Calculations on a (1 1 2) slab of TaMn2Fe6 (I41/amd, no. 141) with r²SCAN yield a vacuum work function of 4.11 eV.

With r²SCAN, we obtain for Sr3BiMnFeSb2O12 (Cc, no. 9) a volume of 13.0 A^3/atom.

With r²SCAN, we obtain for Sc2Mn2CoGa (C2/m) a formation energy from the elements of -0.34 eV per atom.

Calculations on Li2GeIrO6 (R3, no. 146) with r²SCAN (remark: the magnetic order is undecided) yield a magnetic moment per atom of 0.00 μB per atom.

With r²SCAN, we obtain for Ga2O (P21/c, no. 14) a formation energy from the elements of -1.11 eV per atom. Measurements on Ga2O (phase not stated) find a formation enthalpy of -85 kcal/mol (298 K).

With r²SCAN+U, we obtain for YCoMnF7 (P212121, no. 19) a mass per unit volume of 4.48 g/cc and a signed distance to the hull of all other phases (positive above) of 40 meV atom⁻¹.

Calculations on YPd3Bi3 (Cm, no. 8) with r²SCAN+rVV10 yield a theoretical bandgap of 0.00 eV.

With r²SCAN+U, we obtain for NiFe2O4 (Pma2, no. 28) a formation energy from the elements of -1.58 eV per atom. In the lab, NiFe2O4 (trevorite, Fd-3m) shows a formation enthalpy of -258.1 kcal/mol.